Calculated properties

Compound, Symmetry, System, Theory, Remark, Result
orthorhombic Ba2BiFeS5, Pnma, -, r2SCAN+rVV10, without LO-TO splitting, highest-frequency Γ mode without LO–TO splitting 390 cm-1
tetragonal Cd4BeSe5, I-4, -, r2SCAN and r2SCAN+rVV10, signs depend on the cell's orientation, ionic contribution to the electro-optic coefficient r41 -0.62 pm/V; ionic contribution to the electro-optic coefficient r63 -0.47 pm/V; ionic contribution to the electro-optic coefficient r51 -0.43 pm/V; ionic contribution to the electro-optic coefficient r13 -0.40 pm/V
rhombohedral PtSe2, R-3m, -, r2SCAN and r2SCAN+rVV10, -, electronic part of the relative permittivity (εel) 14.4; ionic contribution to the dielectric constant 0.68; refractive index 3.80; n_max − n_min 1.123; optical reflectivity at photon energies below Eg 0.340; electronic part of the polarisability (αel) 13.3 Å³ per formula unit
monoclinic SrAl2O4, P21, -, DFT-r2SCAN, -, "constant-volume temperature coefficient of the bandgap at 300 K -1.17 meV/K; electron-phonon zero-point renormalization of the band gap (fixed lattice) -626 meV; phonon-induced band gap shift at 300 K (fixed lattice, including zero-point motion) -839 meV"
trigonal CaRhRuO6, P-31c, -, DFT-r2SCAN, "may be too low, without LO-TO splitting", maximum phonon frequency 650 cm-1
wadeite-type K2Si4O9, -, calculated at 600 K, DFT-r2SCAN, -, lattice thermal conductivity κL in the a direction 2.2 W/(m·K); lattice thermal conductivity along the b axis 2.2 W/(m·K); c-axis phonon thermal conductivity kph 4.0 W/(m·K)
Cu2FeSnS4, I-42m, -, r2SCAN and PBEsol+U, -, "highest electromechanical coupling k² in the thickness-shear mode 0.1 %; maximum clamped-film piezoelectric constant e31,f 0.10 C m⁻²; maximum piezoelectric energy-harvesting figure of merit (FOM) 0.1 GPa"
monoclinic Na2MgGeO4, Pc, -, DFT-r2SCAN, -, maximum longitudinal piezoelectric coefficient e33* 0.92 C m⁻²; maximum d33 over all directions 14.9 pC/N; max. shear d coefficient 21.8 pC/N; magnitude of the hydrostatic piezoelectric coefficient dh 2.9 pC/N; maximum longitudinal piezoelectric voltage coefficient 207 mV m/N; (k_t²)_max 12.9 %